DFT results

- NiGe2 (Cmce): r2SCAN meta-GGA ρ 7.63 g/cc, E_compound − E_competing phases 86 meV per atom, cohesive energy E_c 4.21 eV atom⁻¹, electronic DOS g(E_F) 0.37 per eV per atom
- Li3Tm4Te8 (P-3m1): r²SCAN+rVV10 ρ 6.55 g/cc, E_compound − E_competing phases 36 meV per atom, electronic DOS g(E_F) 0.25 per eV per atom